DFT results

O_i in a-In-Zn-O (In:Zn = 5:1), site hosting a peroxo group at defect charge 0, one O having In neighbors at 2.26 and 2.33 Å, its partner Zn at 2.06 Å and In at 2.29 and 2.36 Å by HISS (remark: a learned potential made the glass; not checked against measurements, and a related check on crystals missed; a single hole may be bound too weakly; one site in one model; includes a lasting rearrangement of the glass; a lower form of another sort isn't counted) => (-/2-) charge transition level below the CBM 1.51 eV, (-/2-) charge transition level above the VBM 1.13 eV
an interstitial O2 molecule in amorphous In-Ga-Zn oxide (In:Ga:Zn = 3:1:2), mean over sites beside voids by HSE06 hybrid DFT (remark: a learned potential made the glass; not checked against measurements, and a related check on crystals missed) => (0/-) charge transition level below the CBM 0.46 eV
H_i in a-In-Sn-O (In:Sn = 5:1), averaged over samples by DD-PBE0 (remark: a learned potential made the glass; not checked against measurements) => (+1/-1) transition level below the conduction band minimum (most stable site for each charge state, hydride only for charge -1) -1.19 eV
interstitial H in amorphous Sn-Zn oxide (Sn:Zn = 1:2), 154-atom sample no. 6 by HSE06 hybrid DFT (remark: a learned potential made the glass; not checked against measurements; the RPA puts such levels lower in energy) => (+1/-1) transition level below the conduction band minimum (most stable site for each charge state, hydride only for charge -1) -0.75 eV, (+1/-1) charge transition level below the conduction band minimum, between the most stable site of each charge state -0.52 eV
O vacancy in amorphous In2O3 (in cells of 150 atoms), avg. over sites by HSE06 (relaxed in HSE06) (remark: a learned potential made the glass; not checked against measurements; the RPA puts such levels lower in energy; only 11 of 24 sites gave a value; leaves out sites that trap nothing, so probably too deep for the whole film; some of its traps are shallow in r2SCAN, and may ionise in a larger cell) => +2/0 charge transition level below the conduction-band edge, without any site change between charge states -0.72 eV
interstitial H in amorphous In-Al-Zn oxide (In:Al:Zn = 3:1:2), 154-atom sample no. 5 by HISS (remark: a learned potential made the glass; not checked against measurements) => (+1/-1) transition level below the conduction band minimum (most stable site for each charge state, hydride only for charge -1) -0.55 eV, (+1/-1) charge transition level below the conduction band minimum, between the most stable site of each charge state -0.30 eV
V_O in amorphous In-Si-O (In:Si = 14:1 at. ratio), avg. over sites by r2SCAN meta-GGA (remark: a learned potential made the glass; not checked against measurements; the RPA puts such levels lower in energy; leaves out sites that trap nothing, so probably too deep for the whole film; some of its traps are shallow in r2SCAN, and may ionise in a larger cell) => (2+/0) charge transition level below the CBM -0.85 eV, E$_{CBM}$ − ε(+2/0), with any energy-lowering hop made in each charge state -0.88 eV, +2/0 charge transition level below the conduction-band edge, without any site change between charge states -0.54 eV
interstitial O in amorphous In-Ga-Zn-O with an In:Ga:Zn atomic ratio of 5:1:3, site whose relaxed q = 0 state is a peroxy group, bonds in Å: first O to Zn 2.03, In 2.18 and In 2.65, second O to In 2.10 and 2.16 by HSE06 hybrid DFT (remark: a learned potential made the glass; not checked against measurements, and a related check on crystals missed; the RPA puts such levels lower in energy; one site in one model) => (0/2-) charge transition level below the CBM 0.74 eV
H at an interstitial site in a-SnO$_{2}$, number of atoms: 156, sample index: 5 by HSE06 hybrid DFT (remark: a learned potential made the glass; not checked against measurements; the RPA puts such levels lower in energy) => (+1/-1) transition level below the conduction band minimum (most stable site for each charge state, hydride only for charge -1) -1.34 eV, (+1/-1) charge transition level below the conduction band minimum, between the most stable site of each charge state -0.69 eV
H-occupied O vacancy in amorphous In-Sb oxide with In:Sb = 5:1, avg. over sites by DD-PBE0 (remark: a learned potential made the glass; not checked against measurements; some of its traps are shallow in r2SCAN, and may ionise in a larger cell) => (+/-) charge transition level below the CBM -0.50 eV, E$_{CBM}$ − ε(+1/-1), with any energy-lowering hop made in each charge state -0.84 eV
O-site N dopant in a-InGaZnO$_{4}$, taking the place of an O originally bonded to Ga 1.92 Å, Zn 2.00 Å, Ga 2.11 Å, In 2.25 Å by HSE06 (relaxed in HSE06) (remark: a learned potential made the glass; not checked against measurements, and a related check on crystals missed; one site in one model) => (+/0) charge transition level below the CBM 0.67 eV, (+/0) charge transition level above the VBM 1.79 eV
O_i in a-In-Ga-O (In:Ga = 3:1), site whose relaxed q = 0 state is a peroxy group, bonds in Å: first O to Ga 2.07, In 2.25 and In 2.61, second O to In 2.05 and 2.19 by HISS (remark: a learned potential made the glass; not checked against measurements, and a related check on crystals missed; a single hole may be bound too weakly; one site in one model; a lower form of another sort isn't counted) => (0/-) charge transition level below the CBM 1.02 eV, (0/-) charge transition level above the VBM 2.21 eV
F on O's site in amorphous In-Ga oxide (In:Ga = 1:1), at an O site originally bonded to Ga at 1.90 Å, Ga at 1.92 Å, In at 2.24 Å by HISS (remark: a learned potential made the glass; not checked against measurements; one site in one model; one of its charges may have a lower form; may include the glass's own relaxation) => (+/-) charge transition level below the CBM -0.38 eV
B-diniobium pentoxide, Ta at an interstitial site by HSE06 hybrid DFT (remark: a lower state may be missing; spin-orbit coupling matters here, and is left out; less sure for a partly filled d or f shell; an unsure finite-size correction; the host's gap is unsure; the guest may have taken a host atom's site; this method missed its lab check) => (5+/3+) charge transition level below the CBM 0.59 eV
tetragonal lead(II) titanate (P4mm), As atom occupying a Pb lattice site by HSE06 hybrid DFT (remark: the host's gap is unsure; this method missed its lab check) => (+/0) charge transition level below the CBM 0.34 eV
H_Se in free-standing monolayer 1T-PtSe$_{2}$ by r2SCAN+rVV10 (remark: such values missed their lab check) => (0/-) charge transition level below the CBM 0.38 eV
2H-moly disulfide, N at an interstitial site by DD-RSH-CAM (remark: a lower state may be missing; this method missed its lab check) => (0/-) charge transition level below the CBM 0.71 eV
A-lanthanum sesquioxide, Si at an interstitial site by r2SCAN with HSE06 band edges (remark: r2SCAN misplaces the host's 4f levels; a lower state may be missing; an unsure finite-size correction; the host's gap may be too narrow) => (4+/2+) charge transition level below the CBM 1.75 eV
V_O in a-In-Ga-Sn-O (In:Ga:Sn = 1:1:1), avg. over sites by HISS (remark: a learned potential made the glass; not checked against measurements; some of its traps are shallow in r2SCAN, and may ionise in a larger cell) => (2+/0) charge transition level below the CBM -0.06 eV, E$_{CBM}$ − ε(+2/0), with any energy-lowering hop made in each charge state -0.09 eV, +2/0 charge transition level below the conduction-band edge, without any site change between charge states 0.12 eV
ferroelectric lithium metatantalate (R3c), Ga atom occupying a Li lattice site by DD-RSH-CAM => (2+/0) charge transition level below the CBM 0.58 eV
N on O's site in amorphous In-Ga-Zn oxide (In:Ga:Zn = 1:4:1), at an O site originally bonded to Ga at 1.85 Å, Ga at 1.91 Å, Ga at 2.01 Å by HSE06 (relaxed in HSE06) (remark: a learned potential made the glass; not checked against measurements, and a related check on crystals missed; one site in one model; includes a lasting rearrangement of the glass) => (0/-) charge transition level below the CBM 1.22 eV, (+/-) charge transition level above the VBM 2.00 eV, (0/-) charge transition level above the VBM 1.57 eV
interstitial O in amorphous In-Ga-Zn-O with an In:Ga:Zn atomic ratio of 3:1:1, where at net charge 0 the defect is a peroxide dumbbell, its two O ends bound to In at 2.26/2.29/2.31 Å and 2.27/2.28 Å respectively by HSE06 (relaxed in HSE06) (remark: a learned potential made the glass; not checked against measurements, and a related check on crystals missed; one site in one model; includes a lasting rearrangement of the glass) => (-/2-) charge transition level below the CBM 0.50 eV, (0/2-) charge transition level above the VBM 1.81 eV, (-/2-) charge transition level above the VBM 1.57 eV
substitutional N on the O site in amorphous Ga-Zn-O (Ga:Zn = 1:2), where the host O had one 1.77 Å bond to Ga and two bonds to Zn of 1.90 and 1.96 Å by HSE06 hybrid DFT (remark: a learned potential made the glass; not checked against measurements, and a related check on crystals missed; a single hole may be bound too weakly; one site in one model) => (+/0) charge transition level below the CBM 0.91 eV, (0/-) charge transition level below the CBM 0.79 eV, (+/0) charge transition level above the VBM 1.86 eV, (0/-) charge transition level above the VBM 1.98 eV
substitutional N on the O site in amorphous Ga-Zn-O (Ga:Zn = 2:1), avg. over sites by DD-PBE0 (remark: a learned potential made the glass; not checked against measurements, and a related check on crystals missed) => (+/-) charge transition level below the CBM 2.01 eV, (+/-) charge transition level above the VBM 2.42 eV
single F-for-O substitution in an amorphous oxide with cation composition In:Ga:Zn = 2:3:1, at an O site with original Ga–O bonds of 1.86 and 2.06 Å and In–O bonds of 2.20 and 2.23 Å by HSE06 hybrid DFT (remark: a learned potential made the glass; not checked against measurements; one site in one model; one of its charges may have a lower form; includes a lasting rearrangement of the glass) => (+/-) charge transition level below the CBM -0.47 eV